DFT results

compound & case & method & remark & result \\
\hline
α-cristobalite SiO$_2$(101) at a hydroxyl coverage of 4.9 nm⁻² (one OH per silanol Si) & reaction O-Ti(OtBu)3* + H2O → O-Ti(OH)(OtBu)2* + tBuOH (co-reactant's ligand exchange; following O-H* + Ti(OtBu)4 → O-Ti(OtBu)3* + tBuOH; the grafted Ti is bonded to one O of the surface), simulation box cross-sectional area: 1.63 nm2 & r2SCAN+rVV10 & - & Ti-O distance at the transition state (a bond that the reaction forms) 2.13 Å; H-O distance at the transition state (a bond that the reaction forms, shorter of two) 1.13 Å; H-O distance at the transition state (a bond that the reaction forms, longer of two) 1.49 Å; O-H distance at the transition state (a bond that the reaction breaks, shorter of two) 1.03 Å; O-H distance at the transition state (a bond that the reaction breaks, longer of two) 1.30 Å; Ti-O distance at the transition state (a bond that the reaction breaks) 2.09 Å \\
monoclinic hafnium oxide & Hf-site Ag, charge +1, atom: O with 3 Hf at 2.06 to 2.12 Å, 2.8 Å from the defect & HSE06 ΔSCF on r2SCAN geometries & such values missed their lab check & core-level O 1s binding-energy shift (relative to the same site in the perfect crystal) -0.51 eV; core-level O 1s binding-energy shift (relative to the mean over O's sites in the perfect crystal) -0.25 eV \\